Computed values

Calculations on Pb5C4Ge (space group I-4m2) with MS-B86bl yield a formation energy of 1.3 eV/atom.
With DFT-PBEsol, we obtain for LuScCu2O4 (space group P-3m1) a formation energy of -2.4 eV/atom.
Calculations on GaAl3P2Sb2 (space group R3m) with DFT-r2SCAN yield a formation energy of -0.4 eV/atom.
With DFT-PBEsol, we obtain for ZrTiOSe (space group P-6m2) a formation energy of -1.8 eV/atom.
With DFT-HSE06, we obtain for Al3PAs2 (space group I-4m2) a formation energy of -0.7 eV/atom.
With DFT-PBEsol, we obtain for Ti3Ir2Pt (space group P4/mmm) a formation energy of -0.9 eV/atom.
Calculations on Hf4AsPTe4 (space group C2/m) with rev-vdW-DF2 (remark: doubtful: it includes the strain energy of another functional's geometry) yield a formation energy of -1.0 eV/atom.
Calculations on Ti3B2 (space group P4/mbm) with MS1 yield a formation energy of -0.6 eV/atom.
Calculations on SnHg2MgTe4 (space group I-4) with DFT-HSE06 yield a formation energy of -0.4 eV/atom.
Calculations on BaCu2O4 (space group I41/a) with AM05 yield a formation energy of -1.2 eV/atom.
Calculations on Zr2TiSb (space group P4/mmm) with r2SCAN+D3(BJ)-ATM yield a formation energy of -0.5 eV/atom.
Calculations on BiPO4 (space group Cmcm) with MACE-MPA-0 (machine-learned potential) yield a formation energy of -2.1 eV/atom. In the lab, BiPO4 (monoclinic, P21/c) shows a formation enthalpy of -1173 kJ/mol.
With WC, we obtain for La3Rh2In3 (space group P-62m) (remark: doubtful: it includes the strain energy of another functional's geometry) a formation energy of -0.6 eV/atom.
Calculations on Sr2SSe (space group R-3m) with DFT-r2SCAN yield a formation energy of -2.4 eV/atom.
Calculations on Pb4S2SeTe (space group I-42m) with MACE-MPA-0 (machine-learned potential) yield a formation energy of -0.3 eV/atom.
Calculations on NbTiSi (space group I4/mmm) with optB88-vdW (remark: doubtful: it includes the strain energy of another functional's geometry) yield a formation energy of -0.6 eV/atom.
With r2SCAN+rVV10, we obtain for Ir2AsPO8 (space group Imm2) (remark: doubtful: it includes the strain energy of another functional's geometry) a formation energy of -1.2 eV/atom.
With DFT (LDA), we obtain for PbSiC3 (space group R-3m) (remark: doubtful: it includes the strain energy of another functional's geometry) a formation energy of 1.1 eV/atom.
With DFT-HSE06, we obtain for Zr2CoSi2 (space group Immm) a formation energy of -0.8 eV/atom.
Calculations on TiRuRhGe (space group F-43m) with DFT-HSE06 yield a formation energy of -0.9 eV/atom.
With DFT-PBEsol, we obtain for CoCr2SnO6 (space group R3) a formation energy of -1.6 eV/atom.
With DFT-PBEsol, we obtain for CdSn3TeSSe2 (space group Amm2) a formation energy of -0.4 eV/atom.
Calculations on SrYRu2Si2 (space group P4mm) with DFT-HSE06 yield a formation energy of -0.8 eV/atom.
Calculations on Pt4NiPd3Si4 (space group I-42m) with mBEEF (remark: doubtful: it includes the strain energy of another functional's geometry) yield a formation energy of -0.6 eV/atom.